Simulation summary

We ran HSE06 hybrid DFT on Ba2LaTaO6 (C2/m) and found that its computed electronic band gap is 5.10 eV. We ran r2SCAN+rVV10 on a neutral Y vacancy in NaYCoWO6 (P21) (40-atom supercell) and found that its computed largest gap near E_F is 0.462 eV and its computed HOMO-LUMO gap is 0.157 eV. We ran MACE-MPA-0 (machine-learned potential) on ordered Cd0.4Hg0.4Zn0.2Se0.6S0.4 (Cm) and found that its V/N is 27.5 A^3/atom. When BaSr2SnO (barium strontium tin oxide) (P4/mmm) is calculated with PBE0, the V/N is 29.1 A^3/atom. When the (100) surface of Mo2CoB2 (Immm) (6.3 Å film) is calculated with r2SCAN meta-GGA, the surface energy per unit area is 4.05 J m-2. We ran r2SCAN+D3(BJ)-ATM on a (110) slab of CaSiN2 (I-42d) (7.4 Å thick film) and found that its E_vac − E_CBM is 1.51 eV. When a neutral Ba-on-Ca antisite defect in Ba5Ca intermetallic (Amm2) (supercell of 36 atoms, under calcium-rich conditions) is calculated with HSE06 hybrid DFT (remark: doubtful: it includes the strain energy of another functional's geometry), the defect formation enthalpy ΔH_f is -0.03 eV. We ran SOGGA on RhPtAl2 intermetallic (P4/mmm) and found that its V/N is 13.6 A^3/atom. When a (100) surface slab of Ag2Sn intermetallic (thickness ~7 Å, Bi replacing the outermost Sn atoms) is calculated with HISS (remark: doubtful), the workfunction is 4.35 eV. When a (10-10) slab of Hf3IrAl3Si2 (hafnium iridium aluminum silicide) (P-62m) (11.3 Å thick film) is calculated with MGGAC, the workfunction is 3.74 eV. We ran DFT (PBEsol) on Fe substituting for Al in AgAlO2 (P63/mmc) (1 in 8) and found that its total spin moment per cell is 5 Bohr magnetons and its highest spin moment of any atom is 3.872 Bohr magnetons. We ran PET-OMAD-S (machine-learned potential) on S incorporated on the C sublattice (next to 4 Mo and 2 W) in ordered W0.5Mo0.5C (Imm2) (on 1 of 16 sublattice sites) and found that its substitutional energy is 0.51 eV.